Computed values

hafnium silicate (I4_1/amd), P–La defect pair (P_Si–La_Hf), charge -1, spin 1/2, about C1 symmetry, nucleus: O with 1 P at 1.67 Å and 2 Hf at 2.07 to 2.21 Å, 1.67 Å from the atom with the most spin; r2SCAN on HSE06 geometries (remark: this charge is never the stable one; in a test radical the isotropic part was over 25% off the all-electron value); isotropic ¹⁷O HFCC: -140 MHz; anisotropic ¹⁷O hyperfine coupling constant b (A∥ = a + 2b): -26.4 MHz
sapphire (aluminum oxide), Ge–Ca defect pair (Ge_Al–Ca_Al), charge +1, spin 1/2, about C1 symmetry, nucleus: O with 4 Al at 1.84 to 1.98 Å, 2.8 Å from the atom with the most spin; DD-PBE0 on HSE06 geometries; isotropic ¹⁷O HFCC: -3.69 MHz; anisotropic ¹⁷O hyperfine coupling constant b (A∥ = a + 2b): -3.80 MHz; CQ(¹⁷O): 2.24 MHz; site spin magnetisation (Voronoi-cell integration): 0.020 electrons